DFT results

[GGA-PBEsol] Y5ScNi2Zn4 (C2/m) (remark: doubtful: the cell and its end members may not have kept one structure): energy of mixing from Sc3NiZn2 and Y3NiZn2 in the Cmmm structure = 16.55 meV/atom